compound & space group & functional & remark & result & observed \\
\hline
YSc2N3 & P-3m1 & PBE & doubtful & isotropic shear modulus μ (Hill approximation) 134.3 GPa; Hill Young's modulus EH 322.9 GPa; single-crystal elastic constant C11 361.2 GPa; single-crystal elastic constant C12 93.44 GPa; single-crystal elastic constant C13 85.13 GPa; single-crystal elastic constant C33 375.6 GPa & - \\
Nb2O5 & Pmmn & HSEsol & - & calculated Eg^dir 4.461 eV & Nb2O5 (orthorhombic, Pbam): band gap = 3.5 eV \\
NaSbTe2 & P3m1 & PET-OMat-S (machine-learned potential) & - & volume per atom 41.1 Å3/atom & - \\
Cu2PN2Br & P-6m2 & PBEsol & - & heat of formation 0.62 eV/atom & - \\